Calculated properties

compound; space group; functional; remark; result
AgCuCdSiS4; I-4; r2SCAN meta-GGA; -; "root mean square atomic displacement (Ag, ∥ c, 298 K) 0.166 angstrom; u_rms,⊥c(Ag, 298 K) 0.156 angstrom; root mean square atomic displacement (Cu, ∥ c, 298 K) 0.130 angstrom; u_rms,⊥c(Cu, 298 K) 0.141 angstrom; root mean square atomic displacement (Cd, ∥ c, 298 K) 0.143 angstrom; u_rms,⊥c(Cd, 298 K) 0.123 angstrom"
double perovskite Nd2MgIrO6; -; r2SCAN meta-GGA; 4f levels left out; computed Eg 0.29 eV